## La3Cd2As6 (space group C2/m, No. 12), relaxed using the r2SCAN functional, b the shortest axis and a the longest
r2SCAN meta-GGA results
mean Fermi velocity vF: 12.6 ×10⁵ m/s